DFT results

At the HSE06 hybrid DFT level, interstitial Fe (Fe_i) diffusion in YF3 (orthorhombic, net charge 0, unpaired electrons: 2) (remark: The lowest form's or the saddle's largest moves, in the smaller cell and then in HSE06, add up to over 0.8 Å, so HSE06's value is less sure; this method missed its lab check) shows a migration energy barrier in the [0 1 0] direction of 0.26 eV.